Zr₈Cu₃Zn [P4/mmm]
functional: r2SCAN
B0: 111 GPa

Ba₄Ga₆O₁₂S [I-43m]
functional: r2SCAN
B0: 78 GPa

Rb₂OsF₆ [P-3m1]
functional: r2SCAN
Os–F nearest-neighbor distance: 1.95 angstrom
Rb–F nearest-neighbor distance: 2.93 angstrom

Mg₂BeBr₆ [C2/c]
functional: r2SCAN+rVV10
conduction-band density-of-states effective mass: 0.36 m_0
effective density of states for electrons at T = 300 K: 5.4e+18 cm^-3
CB1–CB2 separation: 0.89 eV
effective mass of a hole (m*h): 4.1 m_0
mh* (DOS): 5.1 m_0
valence band effective density of states Nv at 300 K: 2.9e+20 cm^-3

Ce2UN3 [Immm]
functional: HSE06
calculated band gap Eg: 0.00 eV

Zr₃Ru₃Ge₂B [P-62m]
functional: r2SCAN
imaginary dielectric function ε2 (interband only) at 0.5 eV: 17
imaginary dielectric function ε2 (interband only) at 0.75 eV: 27
imaginary dielectric function ε2 (interband only) at 1 eV: 18
imaginary dielectric function ε2 (interband only) at 1.25 eV: 25
imaginary dielectric function ε2 (interband only) at 1.5 eV: 26
imaginary dielectric function ε2 (interband only) at 2 eV: 30

Rb₂RhCl₂F₄ [I4/mmm]
functional: r2SCAN
convex hull distance ΔE_hull: 18 meV atom⁻¹
cohesive energy Ec: 3.56 eV atom⁻¹
density: 3.74 g cm⁻³

C₁₀H₄N₂S₆ [P-1]
functional: r2SCAN+rVV10
effective hole mass 29° away from the [10−1] direction: 2.1 m_0
effective hole mass 11° away from the [1−11] direction: 4.5 m_0
hole effective mass mh* at 17° from [010]: 6.2 m_0

MnAlCm₃S₇ [P6₃]
functional: r2SCAN
occupation n_3d per Mn atom: 5.3
Mn 3d-band center vs. VBM (occupied states): -2.67 eV
occupation n_3p per Al atom: 1.6
Cm 6d PDOS per atom integrated over occupied states: 1.8
Cm 5f PDOS per atom integrated over occupied states: 7.1
centre of the filled Cm 5f band with respect to the valence band maximum: -2.96 eV

Ba₆Ag₂Zn [Fmmm]
functional: r2SCAN+rVV10
mean Bader charge on barium atoms: 0.74 e
mean Bader charge on silver atoms: -1.50 e
mean Bader charge on zinc atoms: -1.46 e

Zr3NbAl8 [R3m]
functional: r2SCAN
E_f: -0.54 eV atom⁻¹

Ca₂NiIr₃Si₄ [P-4m2]
functional: r2SCAN
occupation n_3d per Ni atom: 8.9
centroid of the occupied Ni 3d PDOS (EF = 0): -2.37 eV
occupation n_5d per Ir atom: 8.3
centroid of the occupied Ir 5d PDOS (EF = 0): -3.56 eV
occupation n_3p per Si atom: 3.0
centroid of the occupied Si 3p PDOS (EF = 0): -4.20 eV